Simulation summary

formula	system	theory	remark	result
bare Si(100) in the p(2×2) buckled-dimer reconstruction	O atom (in C6H15O3Si; bonded to C and Si; one of 2 alike) of reacted Si(OEt)4 (split into C6H15O3Si (on Si) and C2H5O (on Si)), at a coverage of 0.85/nm²	r2SCAN ΔSCF on r2SCAN+rVV10 geometries	its lab check passed, but had no case like this; other products may be lower	binding energy E<sub>b</sub> of the oxygen 1s level with respect to the vacuum level of the surface without adsorbates (calibrated to one measured line) 537.84 eV
Ru(0001)-p(2×2)-O (θ = 1/4, hcp sites)	O atom (bonded to S) of intact adsorbed MeSO3H, at a coverage of 0.99/nm²	RPBE ΔSCF on r2SCAN+rVV10 geometries	its lab check passed, but had no case like this; at best metastable, as a reacted form is lower	Fermi-referenced O 1s XPS binding energy calibrated to a single measured peak 532.01 eV
hydroxylated (001) surface of anatase TiO<sub>2</sub> with 4.7 terminal OH groups per nm²	O atom (in ClMoO2; bonded to Mo; accepting an H bond from O) of the adsorbed product of the step O-H* + MoO2Cl2 → O-MoO2Cl* + HCl, at a coverage of 0.78/nm²	HSE06 ΔSCF on r2SCAN+rVV10 geometries	its lab check passed, but had no case like this; the real surface's full reconstruction is left out; the product may have lower forms	binding energy E<sub>b</sub> of the oxygen 1s level with respect to the vacuum level of the surface without adsorbates (calibrated to one measured line) 537.13 eV; O 1s chemical shift referenced to the substrate's own O 1s line 1.38 eV
(101) surface of α-cristobalite SiO<sub>2</sub> with a single-silanol density of 4.9 nm⁻²	O atom (in C9H17N2O3Zr; bonded to C and O; accepting an H bond from O) of the adsorbed product of the step O-Zr(C5H5)(NMe2)2* + O3 → O-Zr(C5H5)(NMe2)(NMeCH2-OOOH)* (earlier: ZrCp(NMe2)3 binds at O-H and loses NMe2 as HNMe2), at a coverage of 0.61/nm²	PBEsol ΔSCF on r2SCAN+rVV10 geometries	its lab check passed, but had no case like this; the product may have lower forms; less sure, as electrons probably drifted into a level that the hole pulls down	binding energy E<sub>b</sub> of the oxygen 1s level with respect to the vacuum level of the surface without adsorbates (calibrated to one measured line) 538.96 eV; O 1s chemical shift referenced to the substrate's own O 1s line 1.02 eV
hydroxylated (0001) surface of hexagonal La<sub>2</sub>O<sub>3</sub> with 10.0 OH groups per nm²	O atom (in CH3O3S; bonded to S, and to La of the surface; accepting an H bond from O) of the adsorbed product of the step OH* + MeSO3H → O3SMe* + H2O, at a coverage of 0.83/nm²	HSE06 ΔSCF on r2SCAN+rVV10 geometries	its lab check passed, but had no case like this; one of several forms of this termination; the surface is metastable, as it has a lower form; the product may have lower forms; a little less sure, as it converged slowly	binding energy E<sub>b</sub> of the oxygen 1s level with respect to the vacuum level of the surface without adsorbates (calibrated to one measured line) 536.13 eV
amorphous HfO<sub>2</sub>/amorphous SiO<sub>2</sub> stack sandwiched between TiN(001) electrodes with 1.7 additional oxygen atoms/nm²	O atom (bonded to 1 Ti at 2.06 Å, 2 Hf at 2.14 to 2.21 Å and 1 La at 2.48 Å; bonded to the added La; 2.1 Å into the amorphous HfO2 from the electrode's outer plane) at La on Hf's site (2.9 Å into the amorphous HfO2 from the electrode's outer plane) in a stack	LAK ΔSCF on r2SCAN geometries	atoms' shifts narrowly missed their lab check; one small model of the interface; includes a wider rearrangement of the stack; the oxide's binding energies are probably too high	XPS binding energy of O 1s with respect to the Fermi level, calibrated to a single experimental line 530.73 eV
bare monoclinic-phase ZrO<sub>2</sub> (-111) substrate	surface O atom (bonded to H and 2 Zr; 0.1 Å above the adsorbate-free surface's top heavy atom) beside reacted HCOOH (split into CHO2 (on Zr) and H (on O)), at a coverage of 0.75/nm²	HSE06 ΔSCF on r2SCAN+rVV10 geometries	its lab check passed, but had no case like this; other products may be lower	binding energy E<sub>b</sub> of the oxygen 1s level with respect to the vacuum level of the surface without adsorbates (calibrated to one measured line) 536.74 eV; O 1s chemical shift referenced to the substrate's own O 1s line 1.57 eV
OH-terminated amorphous HfO<sub>2</sub> (6.7 OH nm⁻²)	surface O atom (bonded to Hf, and to Mo of the adsorbate; accepting an H bond from O; level with the adsorbate-free surface's top heavy atom) beside reacted MoOCl4 (split into Cl3MoO (on O) and Cl (on Hf)), at a coverage of 0.84/nm²	r2SCAN ΔSCF on r2SCAN+rVV10 geometries	its lab check passed, but had no case like this; one small patch, and a learned potential made the glass; other products may be lower	binding energy E<sub>b</sub> of the oxygen 1s level with respect to the vacuum level of the surface without adsorbates (calibrated to one measured line) 535.43 eV; O 1s chemical shift referenced to the substrate's own O 1s line 1.08 eV; O 1s initial-state shift vs. the substrate line 1.28 eV; screening component of the substrate-referenced oxygen 1s binding-energy shift -0.20 eV
pristine Al(111)	O atom (bonded to Mo, and to Al of the surface; one of 2 alike) of intact adsorbed MoO2Cl2, at a coverage of 0.91/nm²	RPBE ΔSCF on r2SCAN+rVV10 geometries	its lab check passed, but had no case like this; partly dissociated, with a bond stretched by over 18%; at best metastable, as a reacted form is lower	Fermi-referenced O 1s XPS binding energy calibrated to a single measured peak 529.53 eV
AlN(10-10) (clean surface)	O atom (in C3H7O; bonded to C, and to Al of the surface) of reacted iPrOH (split into C3H7O (on Al) and H (on N)), at a coverage of 1.08/nm²	HSE06 ΔSCF on r2SCAN+rVV10 geometries	its lab check passed, but had no case like this; other products may be lower	binding energy E<sub>b</sub> of the oxygen 1s level with respect to the vacuum level of the surface without adsorbates (calibrated to one measured line) 535.33 eV
hydroxyl-terminated α-Al<sub>2</sub>O<sub>3</sub>(0001) at a bridging OH coverage of 15.3 nm⁻²	O atom (in C12H27HfO3; bonded to C and Hf; accepting an H bond from O; O-C 1.41 Å, O-Hf 2.01 Å) of the adsorbed product of the step O-H* + Hf(OtBu)4 → O-Hf(OtBu)3* + tBuOH, at a coverage of 0.73/nm²	r2SCAN ΔSCF on r2SCAN+rVV10 geometries	its lab check passed, but had no case like this; the product may have lower forms	binding energy E<sub>b</sub> of the oxygen 1s level with respect to the vacuum level of the surface without adsorbates (calibrated to one measured line) 534.36 eV; O 1s chemical shift referenced to the substrate's own O 1s line 0.12 eV; O 1s initial-state shift vs. the substrate line 0.24 eV; screening component of the substrate-referenced oxygen 1s binding-energy shift -0.12 eV
a-HfO<sub>2</sub> with Pt(111) top and bottom electrodes	O atom (bonded to 4 Hf at 2.12 to 2.25 Å; 5.2 Å into the amorphous HfO2 from the electrode's outer plane) in a stack	LAK ΔSCF on r2SCAN geometries	atoms' shifts narrowly missed their lab check; one small model of the interface; the stack has a lower, rebuilt form; the oxide's binding energies are probably too high	XPS binding energy of O 1s with respect to the Fermi level, calibrated to a single experimental line 529.28 eV